First-principles data

We ran rev-vdW-DF2 on iPr-amd adsorbed on Co(0001) (iPr-amd: N,N'-diisopropylacetamidinate) and found that its shortest N-Co distance (adsorbate N, surface Co) is 1.95 Å, its shortest H-Co distance (adsorbate H, surface Co) is 1.82 Å, its longest intra-adsorbate C-C bond length is 1.53 Å and its r_max(C–N), adsorbate-internal bonds is 1.50 Å. When SiI2N(C(CH3)(NCH3))(CH3) on the CoSi(100) surface terminated by both Co and Si is calculated with rev-vdW-DF2, the shortest N-Co distance (adsorbate N, surface Co) is 1.94 Å, the shortest N-Si distance (adsorbate N, surface Si) is 2.12 Å, the shortest Si-Co distance (adsorbate Si, surface Co) is 2.20 Å, the shortest adsorbate-surface Si-Si bond length is 2.64 Å, the shortest I-Co distance (adsorbate I, surface Co) is 2.67 Å and the r_max(C–N), adsorbate-internal bonds is 1.49 Å. When NO on clean CoSi2(111) with a Si-Co-Si trilayer termination (associative (non-dissociative) adsorption at 0.91 nm⁻²) is calculated with r²SCAN+rVV10, the shortest adsorbate–surface N–Co distance is 1.93 Å, the shortest adsorbate–surface N–Si distance is 1.91 Å, the shortest adsorbate–surface O–Si distance is 1.75 Å and the maximum change in N–O bond length upon adsorption is 0.285 Å.